the gas-phase dissociative electron attachment e⁻ + MoO2(NMe2) → MoO2 + NMe2⁻ / CCSD(T)//ωB97X-D3(BJ) (remark: not checked against measurements; some of this molecule's thresholds have a large triples correction) / E_th (thermochemical, 0 K) 3.52 eV
rutile SnO2 in P42/mnm, P on Sn's site, charge +1, no free-carrier scattering, 1e20 defects/cm³ / r²SCAN + T-matrix and Boltzmann transport (remark: this method missed its lab check on dopants that give free carriers) / mean inverse phonon lifetime at 1.5 THz from the defect mass difference alone 0.40 ns⁻¹ / mean inverse phonon lifetime at 2 THz from the defect mass difference alone 1.3 ns⁻¹ / mean inverse phonon lifetime at 3 THz from the defect mass difference alone 7.1 ns⁻¹ / mean inverse phonon lifetime at 4 THz from the defect mass difference alone 27 ns⁻¹ / mean inverse phonon lifetime at 6 THz from the defect mass difference alone 57 ns⁻¹ / mean inverse phonon lifetime at 8 THz from the defect mass difference alone 40 ns⁻¹
free-standing (100) slab of tetragonal (P42/nmc) ZrO2 with 12 cation layers, orientation given in the axes of a 3.6 × 3.6 × 5.2 Å cell, both faces clean / r²SCAN+rVV10 (remark: not checked against measurements) / average bond length d_avg of surface O coordinated to 3 metal atoms 2.16 Å / average Bader charge on surface O atoms bonded to 3 cations -1.32 e
α-cristobalite SiO2(101) with 4.9 single silanols per nm², etch step (*O)2SnF2 + H2O(g) → (*O)SnF2(OH) + *OH (H2O breaking the Sn-O back bond; once the site has reacted with 1 HF; Sn in place of the reacting Si atom; the site also has a dative bond to *OH), 1.63 nm² cell / r²SCAN+rVV10 (remark: the saddle covers only part of the step) / out-of-plane dipole change per cell at the transition state (relative to the surface before reaction, positive outwards) -0.03 e Å